Computed values

I4 Mg1 V1, neutral iodine vacancy (Vac_{I}) (next to 1 Mg and 2 V) in a sheet, 36-atom supercell, elemental reference states by SevenNet-l3i5 (machine-learned potential) -> energy of formation 2.43 eV